First-principles data

| compound | symmetry | theory | remark | result |
|---|---|---|---|---|
| Rb3As | P63/mmc | HSE06 + SOC | - | Seebeck coefficient S of the undoped material at 300 K -527 uV/K; Seebeck coefficient S of the undoped material at 600 K -264 uV/K; Seebeck coefficient S of the undoped material at 900 K -191 uV/K |
| TiS2 | R-3m | r2SCAN + SOC | The undoped crystal's own electrons and holes change the coefficient by 10 μV/K or more up to 10¹⁹ per cm³ at 300 K, up to 10²⁰ at 600 K and up to 10²⁰ at 900 K, and the second set's often at heavier doping and lower temperature too. Those values hang on the gap, and on giving electrons and holes the same relaxation time. r2SCAN usually makes a gap too narrow. HSE06 gives these bands a gap of 0.61 eV | Seebeck coefficient S of the undoped material at 300 K 127 uV/K; Seebeck coefficient S of the undoped material at 600 K 84 uV/K; Seebeck coefficient S of the undoped material at 900 K 67 uV/K |
| Ag2GaBO4 | #82 | r2SCAN + SOC | The undoped crystal's own electrons and holes change the coefficient by 10 μV/K or more up to 10¹⁸ per cm³ at 600 K and up to 10¹⁹ at 900 K, and the second set's often at heavier doping and lower temperature too. Those values, of which some even have their sign reversed, hang on the gap, and on giving electrons and holes the same relaxation time. r2SCAN usually makes a gap too narrow. HSE06 gives these bands a gap of 2.03 eV | undoped thermopower at 600 K with ∇T along a -598 uV/K; undoped thermopower at 900 K with ∇T along a -405 uV/K; Seebeck tensor component Scc at 600 K without doping -636 uV/K; Seebeck tensor component Scc at 900 K without doping -430 uV/K |
| LaAgZnAs2 | #156 | HSE06 + SOC | - | undoped thermopower at 600 K with ∇T along a 169 uV/K; undoped thermopower at 900 K with ∇T along a 74 uV/K; Seebeck tensor component Scc at 600 K without doping -202 uV/K; Seebeck tensor component Scc at 900 K without doping -40 uV/K |
| LiBaGe2 | Pnma | HSE06 + SOC | - | Seebeck tensor component Scc at 300 K without doping -10 uV/K; Seebeck tensor component Scc at 600 K without doping -24 uV/K; Seebeck tensor component Scc at 900 K without doping -29 uV/K |
| Hf3Ir5B2 | P4/mbm | HSE06 + SOC | - | undoped thermopower at 300 K with ∇T along a -17 uV/K; undoped thermopower at 600 K with ∇T along a -34 uV/K; undoped thermopower at 900 K with ∇T along a -50 uV/K; Seebeck tensor component Scc at 300 K without doping 0 uV/K; Seebeck tensor component Scc at 600 K without doping 0 uV/K; Seebeck tensor component Scc at 900 K without doping -1 uV/K |
| pilsenite (Bi4Te3) | #166 | r2SCAN + SOC | The undoped crystal's own electrons and holes change the coefficient by 10 μV/K or more up to 10¹⁹ per cm³ at 300 K, up to 10²⁰ at 600 K and up to 10²⁰ at 900 K, and the second set's often at heavier doping and lower temperature too. Those values, of which some even have their sign reversed, hang on the overlap, and on giving electrons and holes the same relaxation time. r2SCAN can close a real gap | Seebeck coefficient S of the undoped material at 300 K -92 uV/K; Seebeck coefficient S of the undoped material at 600 K -73 uV/K; Seebeck coefficient S of the undoped material at 900 K -54 uV/K |
| LiHoGe | #189 | r2SCAN + SOC | The undoped crystal's own electrons and holes change the coefficient by 10 μV/K or more up to 10²⁰ per cm³ at 300 K, up to 10²⁰ at 600 K and up to 10²¹ at 900 K, and the second set's often at heavier doping and lower temperature too. Those values, of which some even have their sign reversed, hang on the overlap, and on giving electrons and holes the same relaxation time. r2SCAN can close a real gap. In the DFT code and without spin-orbit coupling, HSE06 gives these bands no gap | undoped thermopower at 300 K with ∇T along a 8 uV/K; undoped thermopower at 600 K with ∇T along a 27 uV/K; undoped thermopower at 900 K with ∇T along a 42 uV/K; Seebeck tensor component Scc at 300 K without doping -59 uV/K; Seebeck tensor component Scc at 600 K without doping -59 uV/K; Seebeck tensor component Scc at 900 K without doping -54 uV/K |